Compound; Space group; Case; Theory; Remark; Result; measured
MoW; Cmmm; -; EAM (force field); -; volume 16 Å³ per atom; -
tin dioxide (SnO₂); Pbca; (010) surface plane, 9.7 Å thick; rigid-ion Morse (force field); -; surface energy 2.3 J/m²; -
BaCuP; P6₃/mmc; -; PW91; -; density of states within about 0.4 eV of the Fermi level 0.220 states/eV per atom; -
antifluorite potassium telluride; -; (111) surface plane, 9.5 Å thick; rSCAN; -; ionization energy 3.7 eV; -
antimony triselenide (Sb₂Se₃); Pnma; 2D slab, thickness of 3 layers; HSE06@PBE; -; calculated smallest direct gap 1.336 eV; bulk Sb2Se3 (Pnma): smallest direct gap = 1.22 eV
Al₂InN₆Sc₃; Cm; -; PBEsol; -; energy of mixing from ScInN2 and ScAlN2 in the Cm structure 60.75 meV/atom; -
B2 nickel monoaluminide; -; (110) surface plane, 18.2 Å thick; PBEsol; -; density of states within about 0.2 eV of the Fermi level 0.452 states/eV per atom; -
Heusler AlAu₂Mn; -; (110) surface plane, 9.0 Å thick; RPBE; -; work function 4.5 eV; -
Ru₂SSb₂Te; P2₁; (001) surface plane, 12.0 Å thick; PBEsol; -; work function 4.1 eV; -
CoFe₂Ni; Pmmm; -; MACE-MPA-0 (machine-learned potential); -; lowest optical phonon at the zone centre (negative if imaginary) 109.6 cm⁻¹; -
C₃HfTa₂; I4/mmm; -; PBEsol; -; lowest optical phonon at the zone centre (negative if imaginary) 138.7 cm⁻¹; -
oP10-iron tetraboride; -; (010) surface plane, 7.9 Å thick; PBEsol; doubtful; work function 5.8 eV; -
GeO₈Zr₃; I4̄2m; zirconium-site indium (In_Zr) (8-fold site), 1 out of 6; HSE06; doubtful; "net spin moment of the cell 0.250 μB; largest spin moment on one atom 0.046 μB"; -
Co₉NbTa₂; P3̄m1; -; PBE; -; volume 12 Å³ per atom; -
C₃Mo₂Nb₂Ta₂; C2/m; (001) surface plane, 7.0 Å thick; PBE; -; work function 4.7 eV; -
ilmenite cadmium metastannate; R3̄; -; SevenNet-0 (machine-learned potential); -; "elastic constant C44 27.96 GPa; Poisson's ratio (Hill average) 0.365; longitudinal speed of sound in a polycrystal 5.213 km/s; transverse speed of sound in a polycrystal 2.404 km/s; elastic Debye temperature 337.8 K"; CdSnO3 (perovskite structure, Pnma): longitudinal speed of sound = 6.33 km/s (polycrystal), transverse speed of sound = 3.38 km/s (polycrystal)
CHf₃N₂; Immm; (010) surface plane, 4.6 Å thick; PBE; -; work function 2.6 eV; -
L21 Co₂MnSi; -; (110) surface plane, 7.9 Å thick; PBEsol; -; work function 4.9 eV; -
CoNbPb; F4̄3m; (110) surface plane, 10.6 Å thick; PBEsol; -; surface energy 2.0 J/m²; -
BaSrSi4; I-4m2; -; PET-OMAD-S (machine-learned potential); -; "shear modulus (Hill average) 32.06 GPa; Young's modulus (Hill average) 79.41 GPa; elastic constant C11 73.25 GPa; elastic constant C12 39.17 GPa; elastic constant C13 25.44 GPa; elastic constant C33 137.6 GPa"; -
lautite (AsCuS); Pnma; neutral sulfur on the copper site (S_Cu), periodic cell with 24 atoms; r2SCAN; -; density of states within about 0.4 eV of the Fermi level 0.262 states/eV per atom; -
AuCo; P4/mmm; (110) surface plane, 9.8 Å thick; WC; doubtful: it includes the strain energy of another functional's geometry; surface energy 1.7 J/m²; -
KY2AgO4; C2/m; (010) surface, 6.8 Å film; PBEsol; -; calculated smallest direct gap 2.630 eV; -
S₂Se₂SnTi; Cm; 2D slab, 1L; LDA; -; density of states within about 0.2 eV of the Fermi level 0.221 states/eV per atom; -
Ba₂O₆PbZr; I4/m; -; PBEsol; -; "density 7.400 g/cm³; mean distance to the nearest neighbour 2.229 Å; lattice constant a 5.943 Å; lattice constant c 8.501 Å; mean distance from Pb to its 6 nearest neighbours 2.169 Å; mean distance from Zr to its 6 nearest neighbours 2.081 Å"; -
Cd3Hg3Se2Te4; P1; Cl substituting for Se (site 1 of 2), 1 in 4; r2SCAN+D3(BJ); doubtful: it includes the strain energy of another functional's geometry; substitution energy 0.2 eV; -
zirconium diselenide (ZrSe₂); P6₃/mmc; -; PET-MAD-S 1.6 (machine-learned potential); doubtful: it includes the strain energy of another functional's geometry; formation energy -1.4 eV per atom; -
antimony sulfide (Sb₂S₃); -; 2D slab; PBE+D3; doubtful; hole mass (harmonic mean over directions) 2.198 m_e; -
SiGe; P-6m2; Ga substituting for Si (next to 4 Si), 1 in 36; revPBE; doubtful: it includes the strain energy of another functional's geometry; substitution energy 0.1 eV; -
Cl₂CuLi; P3m1; -; LDA; -; calculated band gap 0.9 eV; -
ZrMoCN; P3m1; -; LDA; -; "density of states within about 0.2 eV of the Fermi level 0.377 states/eV per atom; mean Fermi velocity 3.766 10⁵ m/s; shear modulus (Hill average) 160.7 GPa; Young's modulus (Hill average) 411.6 GPa; elastic constant C11 523.9 GPa; elastic constant C12 220.6 GPa"; -
As₆In₁₀PSb₃; P1; -; RPBE; -; calculated band gap 0.0 eV; -